Ag₄HfMg₅ (#123) / DFT-r2SCAN / lattice constant a: 3.176 Å / unit-cell edge length c: 18.58 Å
Ti₃Nb₂C₅ (#166), Ge at the C position (site 2 of 3), substitution level 1/20 / DFT-r2SCAN / lattice constant a: 3.139 Å / unit-cell edge length c: 38.37 Å / ⟨d⟩ from the doped site to its 6 NNs: 2.391 Å / atomic volume change ΔΩ/Ω0: 2.946 %
Al₅InPAs₅ (#156) / DFT-r2SCAN / lattice constant a: 4.027 Å / unit-cell edge length c: 19.95 Å
VBaAsO₆ (#149) / DFT-HSE06 / lattice constant a: 4.964 Å / unit-cell edge length c: 5.744 Å / mass density: 4.865 g/cm³ / avg. NN distance rNN: 1.927 Å / shortest interatomic distance: 1.827 Å
Ni₂YbAs₂ (#69) / DFT-r2SCAN / lattice constant a: 5.662 Å / b-axis lattice constant: 5.664 Å / unit-cell edge length c: 9.908 Å / mass density: 9.203 g/cm³ / avg. NN distance rNN: 2.488 Å / average distance d_avg from As to the 5 nearest atoms: 2.378 Å
GaAl5P6 (P31m) / DFT-r2SCAN / lattice constant a: 6.683 Å / unit-cell edge length c: 6.346 Å
Rb2CdZn2S4 (C2/m) / DFT-HSE06 / lattice constant a: 15.85 Å / b-axis lattice constant: 3.906 Å / unit-cell edge length c: 7.604 Å / mass density: 4.032 g/cm³ / avg. NN distance rNN: 2.615 Å / β angle of the conventional unit cell: 108.4 °
inverse spinel magnesium orthotitanate (#74), P at the O position (next to 3 Mg and 1 Ti), substitution level 1/16 / DFT-PBEsol / lattice constant a: 5.992 Å / b-axis lattice constant: 6.099 Å / unit-cell edge length c: 8.614 Å / ⟨d⟩ from the doped site to its 4 NNs: 2.416 Å / atomic volume change ΔΩ/Ω0: 5.020 %
TaMn2Ga (Fm-3m) / DFT-r2SCAN / lattice constant a: 6.150 Å
PdPtRuTa (#47) / DFT-r2SCAN / lattice constant a: 3.824 Å / b-axis lattice constant: 3.877 Å / unit-cell edge length c: 4.047 Å
PtIrZr₂Si₂ (#31) / DFT-r2SCAN / lattice constant a: 3.920 Å / b-axis lattice constant: 6.613 Å / unit-cell edge length c: 7.484 Å / mass density: 10.71 g/cm³ / avg. NN distance rNN: 2.557 Å / shortest interatomic distance: 2.450 Å
HfTiMoPd (P4mm) / DFT-r2SCAN / lattice constant a: 3.249 Å / unit-cell edge length c: 6.389 Å / mass density: 10.56 g/cm³ / avg. NN distance rNN: 2.765 Å / shortest interatomic distance: 2.702 Å
Mg3WN3 (Cmcm) / DFT-r2SCAN / lattice constant a: 8.427 Å / b-axis lattice constant: 8.613 Å / unit-cell edge length c: 4.427 Å
Pb₃TeO₄I₂ (#38) / DFT-HSE06 / lattice constant a: 5.712 Å / b-axis lattice constant: 5.732 Å / unit-cell edge length c: 13.91 Å / mass density: 7.779 g/cm³ / avg. NN distance rNN: 2.449 Å / shortest interatomic distance: 1.999 Å; vs experiment: Pb3TeO4I2 (tetragonal): density = 7.73 g/cm³ (powder, X-ray density)
Rh₅VSc₂B₂ (#127), Zr at the vanadium position, substitution level 1/4 / DFT-r2SCAN / lattice constant a: 9.300 Å / unit-cell edge length c: 3.108 Å / ⟨d⟩ from the doped site to its 8 NNs: 2.694 Å / atomic volume change ΔΩ/Ω0: 1.421 %
Cu₂UGe₂ (#139), Y at the U position, substitution level 1/5 / DFT-PBEsol / lattice constant a: 3.985 Å / unit-cell edge length c: 10.23 Å / ⟨d⟩ from the doped site to its 16 NNs: 3.154 Å / atomic volume change ΔΩ/Ω0: 0.174 %